Calculated properties

According to PBEsol+D3(BJ), Va_O^{0} (2-fold site) in rhombohedral zinc metasilicate (No. 155) (40-atom cell, from the pure elements) (remark: doubtful: it includes the strain energy of another functional's geometry) has a defect formation energy of 6.54 eV. At the r2SCAN level, Va_Sr^{0} (site 1 of 2) in trigonal Sr3Ti2SnO9 (No. 164) (30-atom cell, from the pure elements) (remark: doubtful) shows a defect formation energy of 9.59 eV. According to HSE06, Va_Te^{0} (site 2 of 2) in monoclinic Zn5S2SeTe2 (No. 8) (30-atom cell, from the pure elements) has a defect formation energy of 3.01 eV. At the PET-OMAD-S (machine-learned potential) level, Va_Sb^{0} (next to 3 Pt and 1 Sb) in rhombohedral RhPt3Sb8 (No. 148) (24-atom cell, from the pure elements) shows a defect formation energy of 2.88 eV. At the HSE06 level, Sn_i^{0} in monoclinic Hf2Sn2S5Te3 (No. 8) (36-atom cell, from the pure elements) (remark: doubtful: it includes the strain energy of another functional's geometry) shows a defect formation energy of -0.03 eV. According to LDA, a neutral F interstitial in CsZnAs (P63/mmc) (24-atom cell, from the pure elements) (remark: doubtful: it includes the strain energy of another functional's geometry) has a defect formation energy of -3.98 eV. According to r2SCAN+D3(BJ), Va_Se^{0} (site 4 of 8) in trigonal Hf2ZrTiSe8 (No. 156) (36-atom cell, from the pure elements) has a defect formation energy of 4.05 eV. According to MACE-MPA-0 (machine-learned potential), Va_O^{0} (4-fold site) in rhombohedral LiSc2TaO6 (No. 146) (70-atom cell, from the pure elements) has a defect formation energy of 4.29 eV. At the PET-MAD-S 1.6 (machine-learned potential) level, Va_P^{0} (next to 4 Sc, 4 Ti and 1 Zr) in tetragonal ScZrTi2P2 (No. 107) (30-atom cell, from the pure elements) shows a defect formation energy of 5.03 eV. At the r2SCAN+D3(BJ)-ATM level, a neutral Bi vacancy in KBa2BiO (P4/mmm) (40-atom cell, from the pure elements) shows a defect formation energy of 3.95 eV. According to r2SCAN, Va_Ru^{0} (next to 7 Ti and 1 W) in rhombohedral Ti3WRu4 (No. 166) (32-atom cell, from the pure elements) has a defect formation energy of 1.71 eV. According to PBEsol+D3(BJ), O_i^{0} in tetragonal NaBa4CuC2O10 (No. 121) (36-atom cell, from the pure elements) (remark: doubtful: it includes the strain energy of another functional's geometry) has a defect formation energy of 0.70 eV.